With r2SCAN, we obtain for CaAgScS3 (space group Cmcm, No. 63) a mean electron effective mass of 1.00 electron masses.
Calculations on Rb2Cd3Br8 (space group C2/m, No. 12) with r²SCAN+rVV10 yield a mean electron effective mass of 0.39 electron masses.
Calculations on CsTl3Cl4 (space group Cmmm, No. 65) with r²SCAN+rVV10 yield a mean electron effective mass of 0.47 electron masses.
Calculations on C7H6N2S2 (space group P21/c) with r²SCAN+rVV10 yield a mean electron effective mass of 2.80 electron masses.
Calculations on C16H13ClINO (space group P-1) with r²SCAN+rVV10 yield a mean electron effective mass of 5.40 electron masses.
With r²SCAN+rVV10, we obtain for C12H23NO6 (space group P1) a mean electron effective mass of 32.00 electron masses.
Calculations on ZnInGaTe2Se2 (space group P1) with r²SCAN+rVV10 yield a mean electron effective mass of 0.17 electron masses.
With r2SCAN, we obtain for Sm2Zr2O7 (samarium zirconate) (space group Fd-3m, No. 227) a mean electron effective mass of 0.82 electron masses.
Calculations on K2CaCu6O2(AsO4)4 (space group C2, No. 5) with r2SCAN yield a mean electron effective mass of 6.20 electron masses.
With r²SCAN+rVV10, we obtain for CH3N5 (space group P2_12_12_1, No. 19) a mean electron effective mass of 2.10 electron masses.
Calculations on LuSeI (space group Pmmn, No. 59) with r²SCAN+rVV10 yield a mean electron effective mass of 0.65 electron masses.
With r2SCAN, we obtain for Pb4Pt2Sb2O13 (space group Imm2) a mean electron effective mass of 0.34 electron masses.
Calculations on FeBrCl2 (space group Imma) with r²SCAN+U+rVV10 yield a mean electron effective mass of 7.80 electron masses.
Calculations on Er4O3Br4 (space group Pmm2, No. 25) with r²SCAN+rVV10 yield a mean electron effective mass of 0.83 electron masses.
With r²SCAN+U+rVV10, we obtain for InVBr3 (space group Pnma, No. 62) a mean electron effective mass of 0.53 electron masses.
With r2SCAN, we obtain for Pb2MgO5 (space group Cmcm, No. 63) a mean electron effective mass of 0.23 electron masses.
With r²SCAN+U, we obtain for Na2Ni2FeO6 (space group C2/m) a mean electron effective mass of 14.00 electron masses.
With r2SCAN, we obtain for cubic tin dioxide (space group Pa-3, No. 205) a mean electron effective mass of 0.18 electron masses. Experimentally, SnO2 (P42/mnm) has an electron mass of 0.3 m_e (density-of-states).
Calculations on KUGeO5 (space group C2/c, No. 15) with r²SCAN+U yield a mean electron effective mass of 3.50 electron masses.
With r2SCAN, we obtain for Sr2TaN3 (space group Cmcm, No. 63) a mean electron effective mass of 0.55 electron masses.
Calculations on Ba4YMo3O12 (space group Immm, No. 71) with r²SCAN+U yield a mean electron effective mass of 2.40 electron masses.
Calculations on TaO2 (tantalum dioxide) (space group I4_1/a, No. 88) with r2SCAN yield a mean electron effective mass of 0.68 electron masses.
With r²SCAN+U, we obtain for ScUO4 (space group P2_1/c, No. 14) a mean electron effective mass of 2.80 electron masses.
With r²SCAN+rVV10, we obtain for Na3NbBr7 (space group Cm, No. 8) a mean electron effective mass of 8.20 electron masses.